Simulation summary

SiIN(C(CH$_{3}$)(NCH$_{3}$))(CH$_{3}$)* → Me-amd* + SiI* on Ni-terminated δ-Ni$_{2}$Si(100) (b < a < c), Me-amd: N,N'-dimethylacetamidinate; harmonic transition-state theory on RPBE//rev-vdW-DF2 (remark: an adsorbate has partly split); log10 of the forward rate constant in s⁻¹ (200 °C) 6.8; log10 of the forward rate constant in s⁻¹ (300 °C) 7.8; log10 of the forward rate constant in s⁻¹ (400 °C) 8.5
diffusion of the Co self-interstitial along the coincidence interface of Si-terminated CoSi2(111) with Ru(0001), matched at 7:13 surface cells, rotated by 5.2°, Ru strained by 2% and 2%; r2SCAN meta-GGA (remark: this method missed its lab check; an idealized interface); migration barrier (along [-101]) 2.70 eV; migration barrier (along [1-21]) 2.70 eV; migration barrier in the easiest direction minus the bulk's 0.01 eV; migration barrier in the easiest direction minus the bulk's, plus the segregation energy -0.37 eV
the reaction SiF3CH3* → SiF2CH3* + F* on Si-terminated MnP-type RhSi(011) (axes b < a < c); harmonic transition-state theory on rev-vdW-DF2 (remark: this method missed its lab check on barriers); log10 of the forward rate constant in s⁻¹ (200 °C) 3.9; log10 of the forward rate constant in s⁻¹ (300 °C) 5.3; log10 of the forward rate constant in s⁻¹ (400 °C) 6.3; log10 of the backward rate constant in s⁻¹ (300 °C, per site at unit coverages) -0.1; log10 of the reaction probability per collision from the gas (300 °C) -7.6
gaseous GeCl2(NEtMe), name: dichloro(ethylmethylamido)germanium; ωB97M-V//ωB97X-D3(BJ) (remark: spin-contaminated); Cl 3p share of the orbital emptied by vertical ionization 30 %; Ge 4p share of the orbital emptied by vertical ionization 28 %; Ge 4s share of the orbital emptied by vertical ionization 27 %; N 2p share of the orbital emptied by vertical ionization 9 %; root-mean-square radius of the orbital emptied by vertical ionization 1.9 Å
gaseous RhF, name: rhodium monofluoride; r2SCAN-D4//ωB97X-D3(BJ) (remark: not checked against measurements; a ground state's spin is unsure; an electronic state is unsure; not a one-electron transition, so may not be a spectrum's first strong band); anion vertical detachment energy 1.57 eV
gas-phase reaction HfI4 + Si(NH2)4 → Hf(NHSi(NH2)3)I3 + HI, second reactant: a molecular model of an amino group; surface modeled: silicon nitride; ωB97X-D3(BJ); Hf-I distance (reacting bond in the first reactant) 2.64 Å; Hf-I Mayer bond order (reacting bond in the first reactant) 1.26; Hirshfeld charge on the Hf in the first reactant 0.39 e; H-N distance (reacting bond in the second reactant) 1.01 Å; H-N Mayer bond order (reacting bond in the second reactant) 0.95
β-silicon carbide, point defect $\mathrm{V_{Si}}$, 3C polytype, charge -1, spin 3/2, about Td symmetry, nucleus: Si with 4 C at 1.88 to 1.89 Å, 4.65 Å from the atom with the most spin, mean of 12 alike; DD-PBE0 on HSE06 geometries; net spin on the atom (in its Voronoi cell) 0.005 electrons
calcium- and zirconium-codoped wurtzite AlN, with 16.7% and 16.7% of cation sites occupied, respectively, (0001) film at -2% biaxial strain, one quasi-random Al32Ca8Zr8N48 cell; r2SCAN+rVV10; mean Born effective charge of Al (perpendicular to c) 2.62 e; mean Born effective charge of Al (along c) 2.73 e; mean Born effective charge of Ca (perpendicular to c) 2.21 e; mean Born effective charge of Ca (along c) 2.24 e; mean Born effective charge of Zr (perpendicular to c) 3.82 e; mean Born effective charge of Zr (along c) 3.97 e